According to r2SCAN, C on O's site next to Mo on In's site in bixbyite In2O3 (Ia-3) (charge +1, on the In site with 6 O at 2.13 to 2.23 Å) (remark: such values missed their lab check, which had only other elements) has an initial-state In 3d binding-energy shift from the perfect crystal (one atom 2.7 Å from the defect's centre) of 0.50 eV, an initial-state In 3d binding-energy shift from the perfect crystal (one atom 3.0 Å from the defect's centre, the lower in value of 2 sorts there) of 0.29 eV, an initial-state In 3d binding-energy shift from the perfect crystal (one atom 3.0 Å from the defect's centre, the higher in value of 2 sorts there) of 0.38 eV, an initial-state In 3d binding-energy shift from the perfect crystal (one atom 3.7 Å from the defect's centre) of 0.48 eV and an initial-state In 3d binding-energy shift from the perfect crystal (mean over 2 atoms 3.9 Å from the defect's centre) of 0.46 eV.